First-principles data

crystal; symmetry; case; functional; remark; result; experiment
Mg2ZnO3; I4/mmm; -0.8% axial strain in the [100] direction; DFT (LDA); -; lowest q = 0 optical phonon frequency ν_opt (minus sign if imaginary) 169.0 cm⁻¹; -
zinc selenide; -; +3% (001) biaxial strain, out-of-plane dimension fixed; Stillinger-Weber (force field); -; lowest q = 0 optical phonon frequency ν_opt (minus sign if imaginary) 318.4 cm⁻¹; -
Li5NCl2; R-3m; -; DFT-PBEsol; -; lowest q = 0 optical phonon frequency ν_opt (minus sign if imaginary) 104.8 cm⁻¹; -
zinc-blende AlAs; F-43m; +1.5% shear strain between [001] and [110]; DFT-PBE; -; "lowest q = 0 optical phonon frequency ν_opt (minus sign if imaginary) 344.0 cm⁻¹; mean electronic dielectric constant ε_∞ 9.544"; unstrained AlAs (F-43m): electronic permittivity = 8.16 (300 K)
Na3AgO; Pm-3m; -; DFT (r2SCAN); doubtful: the result may have an error that comes from the set-up or the analysis; lowest q = 0 optical phonon frequency ν_opt (minus sign if imaginary) 91.85 cm⁻¹; -
WTiV2O8; P2/m; -; MACE-MPA-0 (machine-learned potential); -; lowest q = 0 optical phonon frequency ν_opt (minus sign if imaginary) -166.2 cm⁻¹; -
CaCrO4; I41/amd; +0.75% biaxial strain in the (001) plane; DFT-PBE; -; "lowest q = 0 optical phonon frequency ν_opt (minus sign if imaginary) 80.08 cm⁻¹; mean electronic dielectric constant ε_∞ 3.521; directionally averaged long-wavelength refractive index 1.876; optical anisotropy Δn (n_e − n_o) 0.120"; -
SbBN2; P-3m1; -; rev-vdW-DF2; -; lowest q = 0 optical phonon frequency ν_opt (minus sign if imaginary) 10.39 cm⁻¹; -
AuNiPdSn; P3m1; -; PET-OMat-S (machine-learned potential); -; lowest q = 0 optical phonon frequency ν_opt (minus sign if imaginary) 86.60 cm⁻¹; -
CoNiTe2; P-3m1; -; DFT (r2SCAN); -; lowest q = 0 optical phonon frequency ν_opt (minus sign if imaginary) 86.23 cm⁻¹; -
SiSb2; Pa-3; -; DFT-PBEsol; -; lowest q = 0 optical phonon frequency ν_opt (minus sign if imaginary) 55.45 cm⁻¹; -
Be12Pt; I4/mmm; +0.75% axial strain in the [001] direction; CHGNet 0.3.0 (machine-learned potential); -; lowest q = 0 optical phonon frequency ν_opt (minus sign if imaginary) 44.00 cm⁻¹; -